Formula & Space group & Case & Functional & Remark & Result & lab value \\
\hline
marcasite CoN₂ & - & (001) surface plane & r²SCAN & - & work function 4.10 eV & - \\
Na2CdSnTe4 & I-4 & - & r2SCAN+rVV10 & - & shear elastic modulus 4 GPa; Young modulus 11 GPa & - \\
Mg₁₁(CN₂)₉(OH)₂Cl₂ & No. 164 & - & r2SCAN+rVV10 & - & V/N 11.2 Å3/atom & - \\
Nb₃F₇ & No. 64 & (010) surface plane, slab: large & the study of adsorption in HSE06+D4 (starting from r2SCAN+rVV10's structures) & - & E_ads of CO (HSE06+D4) -0.61 eV & - \\
Y₆Ni₂₃ & No. 160 & - & r²SCAN & - & E_f -0.29 eV per atom & - \\
Cs4SnTe3Se & Pnma & - & an optimally tuned hybrid (PBE-based) & - & tuned short-range Fock exchange fraction α 35.9 %; Wannier spread Ω of the orbital used for tuning 4.92 Å² & - \\
Hf₂Mo₂SiO₁₂ & No. 60 & - & HSE06 & - & calculated Eg^dir 4.33 eV & - \\
Mg₇Zn₂As₂Te₆ & No. 164 & - & r2SCAN+rVV10 & - & magnetic moment 0.00 μB per atom & - \\
rock-salt TiC & No. 225 & - & r²SCAN & - & density 4.91 g/cm3; cohesion energy 7.13 eV per atom; density of states at the Fermi level 0.124 per eV per atom & density = 4.9 g/cm³ (cubic), cohesive energy = 7.33 eV per atom (NaCl type) \\
ScCuGe & No. 189 & - & HSE06 & - & E_f -0.72 eV per atom & - \\
Pb5ZrTi4O15 & Cmm2 & - & a fit to the RPA's screening (on r2SCAN's bands) & - & inverse screening length μ 1.37 Å⁻¹ & - \\
Sc₂Zr₁₀Ga₄C₇Br & No. 194 & - & r²SCAN & - & shear elastic modulus 95 GPa; Young modulus 232 GPa & - \\
Hf₂TaOs₄In & No. 123 & - & LDA & - & V/N 16.1 Å3/atom & - \\
CaCeTiN3 & C2/c & neutral N vacancy, N-rich & r²SCAN & - & formation energy E_f 3.84 eV & - \\
LuO(OH) & No. 62 & - & r²SCAN & - & incompressibility 96 GPa & - \\
Y₅GaS₄ & No. 63 & - & r2SCAN+rVV10 & - & shear elastic modulus 48 GPa; Young modulus 122 GPa & - \\
NaTeOF₅ & No. 1 & - & r2SCAN+rVV10 & - & shear elastic modulus 12 GPa; Young modulus 29 GPa & - \\
SO2F2 & Fmm2 & - & r2SCAN+rVV10 & - & density 2.48 g/cm3; E_hull (compound itself excluded from the hull) -81 meV per atom; cohesion energy 3.78 eV per atom & - \\
BaAgPO₄ & No. 14 & - & r²SCAN & - & density 5.37 g/cm3; E_hull (compound itself excluded from the hull) 21 meV per atom; cohesion energy 5.21 eV per atom & - \\
PaPdGa₄Sb & No. 123 & - & r²SCAN & - & density 8.95 g/cm3; E_hull (compound itself excluded from the hull) 64 meV per atom; cohesion energy 3.91 eV per atom; density of states at the Fermi level 0.62 per eV per atom & - \\
FeNi₃ & No. 59 & - & r²SCAN & - & calculated E_gap 0.00 eV & - \\
TiW₂Au & No. 129 & - & r²SCAN & the magnetic order is undecided & largest atomic magnetic moment 0.93 μB; magnetization 0.13 T; modulus of the electron spin polarization P(EF) 8 %; ferromagnetic stabilization energy relative to the lowest competing magnetic order -1 meV per magnetic atom & - \\
Pd20Te7 & R-3 & - & r²SCAN & - & magnetic moment 0.00 μB per atom & - \\
Ba₃Ta₆Si₄O₂₆ & No. 189 & (101̄0) surface plane & r²SCAN & perhaps lowered by a distortion & surface energy σ 1.52 J m⁻² & - \\